Simulation summary

AgScS2 (space group P3m1) by r2SCAN+rVV10 → bulk modulus B 77 GPa
orthorhombic Mg3BeS4 (space group Pmn2_1) by r2SCAN meta-GGA → magnetization M 0.00 μB per atom